Calculated properties

Q: What does LAK on r2SCAN geometries give for an O atom (bonded to 1 In, 1 Ga and 2 Zn; to 1 In, 1 Ga and 1 Zn without the defect; 3.50 Å from the defect) at interstitial H (charge +1; as a hydroxyl; nearest metals Zn at 2.5 Å, In at 2.6 Å, Zn at 2.6 Å, Ga at 2.7 Å and Zn at 2.9 Å) in a-InGaZnO4 at a low density of 5.53 g/cm³ (remark: such values missed their lab check; a learned potential made the glass; the structure isn't a minimum in HSE06; includes a lasting rearrangement of the glass)?
A: The ¹⁷O quadrupolar coupling constant C_Q is -2.82 MHz.